1. H2O* + O* → 2 OH* on the Mo(110) surface: rev-vdW-DF2 O-H separation at the saddle point for the dissociating bond 1.19 Å, forming H-O bond distance at the TS 1.23 Å, imaginary frequency of the transition state (magnitude, rigid slab) 926 cm^-1, transition-state net Bader charge of the adsorbate -1.17 e, zero-point energy correction to the forward activation energy -0.09 eV
2. loss of one H atom from adsorbed RuO(OH) to the Ru(0001) surface, leaving RuO2* and H*: rev-vdW-DF2 O-H separation at the saddle point for the dissociating bond 1.42 Å, imaginary frequency of the transition state (magnitude, rigid slab) 1262 cm^-1, transition-state net Bader charge of the adsorbate -0.79 e, zero-point energy correction to the forward activation energy -0.21 eV